DFT results

We ran MACE-MPA-0 (machine-learned potential) on Nb4CN3 (Pmm2) and found that its mean atomic volume is 11.1 Å3/atom.
When KSr2O6I (R-3) is calculated with DFT-r2SCAN, the static dielectric constant κ is 9.9.
We ran DFT-r2SCAN on the Mg-La-Cd compound MgLaCd2 (Fm-3m) and found that its density is 6.304 g cm⁻³, its average nearest-neighbor distance is 3.214 Å, its lattice parameter a is 7.422 Å and its mean distance between the cadmium site and the 10 closest atoms is 3.313 Å.
When ordered Ba1.5Sr0.5CoPdN (Fmmm) is calculated with DFT-r2SCAN, the density of electronic states g(E) within roughly 0.4 eV on either side of the Fermi level is 0.443 states/eV per atom and the largest normal-mode wavenumber at the simulation cell's Brillouin-zone center is 832.9 cm-1.
We ran MACE-MPA-0 (machine-learned potential) on the Mg-Cu-Al compound MgCuAl4 (C2/m) and found that its mean atomic volume is 16.4 Å3/atom.
When ordered Sn0.25Si0.25Ge0.5 (Pm) is calculated with DFT-r2SCAN, the lattice parameter a is 7.157 Å, the unit-cell parameter b is 4.132 Å, the c-axis length is 7.170 Å, the density is 4.851 g cm⁻³, the average nearest-neighbor distance is 2.455 Å and the β (conventional cell) is 109.4 degrees.
When Ga4Al2P3As3 (P-4m2) (ε_[100] = +4.5%, uniaxial) is calculated with rVV10, the calculated min. direct gap is 0.884 eV.
When MnP-type NiSi (Pnma) (-1% uniaxial strain along [001]) is calculated with DFT-r2SCAN, the longest Ni bond length in the first coordination shell is 2.667 Å and the average lateral strain is 0.307 %.
We ran DFT-PBEsol on RbLaSnBr6 (P312) (remark: doubtful) and found that its hole conductivity effective mass (directional harmonic mean) is 3.857 m_0.
We ran DFT-PBEsol on ordered Mg0.25Hg0.5Zn0.25Te (P-4m2) and found that its minimum optical phonon frequency ω_min at the Γ point (imaginary modes negative) is 23.04 cm-1.
We ran optB88-vdW on Pb2C (I-4m2) and found that its ΔHf is 1.07 eV/atom.
When ordered Zn0.25Cd0.75Te0.75S0.25 (Cm) is calculated with DFT-PBEsol, the hole conductivity effective mass (directional harmonic mean) is 0.166 m_0, the G_VRH is 16.98 GPa, the modulus of elasticity (Hill average) is 45.55 GPa, the ν_VRH is 0.341 and the polycrystalline longitudinal sound velocity is 3.522 km s⁻¹.
We ran DFT-r2SCAN on the Ca-Ag-Ga compound CaAg2Ga4 (I4/mmm) and found that its density is 6.653 g cm⁻³, its average nearest-neighbor distance is 2.748 Å, its lattice parameter a is 7.067 Å, its c-axis length is 5.344 Å and its mean distance between the silver site and the 10 closest atoms is 2.850 Å.
We ran DFT-PBEsol on the Y-Mg-Ag compound Y4MgAg (P4/mmm) and found that its minimum optical phonon frequency ω_min at the Γ point (imaginary modes negative) is 68.42 cm-1.
When CGeSi (C2/m) is calculated with SOGGA, the calculated band-gap energy is 0.00 eV.
We ran rev-vdW-DF2 on the molybdenum titanium telluride Mo2TiTe6 (C2/m) and found that its ΔHf is -0.30 eV/atom.
When the molybdenum nickel silicide Mo2NiSi2 (P4/mbm) is calculated with r2SCAN+rVV10, the ΔHf is -0.31 eV/atom.
We ran DFT (LDA) on the Ba-Mg-In-Ga compound BaMg2InGa (Fmm2) and found that its mean atomic volume is 26.0 Å3/atom.
We ran DFT-PBEsol on chalcopyrite CuBS2 and found that its C44 is 84.31 GPa, its ν_VRH is 0.276, its polycrystalline longitudinal sound velocity is 7.218 km s⁻¹, its polycrystalline transverse sound velocity is 4.018 km s⁻¹ and its ΘD (elastic) is 555.6 K.
When ordered Sr0.5Ca0.5AuGa (P-3m1) is calculated with r2SCAN+D3(BJ)-ATM+SOC, the ΔHf is -0.75 eV/atom.
When ScZn2SbS5O (P1) is calculated with DFT-PBEsol, the average electron effective mass is 0.90 m_0.
When BeZn2CdTe4 (P-42m) is calculated with DFT (LDA), the ΔHf is -0.35 eV/atom.
We ran SevenNet-l3i5 (machine-learned potential) on Ca4SeTe3 (Cmmm) and found that its G_VRH is 18.89 GPa, its modulus of elasticity (Hill average) is 48.51 GPa, its ν_VRH is 0.284, its polycrystalline longitudinal sound velocity is 3.884 km s⁻¹, its polycrystalline transverse sound velocity is 2.134 km s⁻¹ and its ΘD (elastic) is 225.2 K.
When the Ni-Al compound NiAl7 (C2/m) is calculated with DFT-r2SCAN, the mean distance between the nickel site and the 12 closest atoms is 2.740 Å.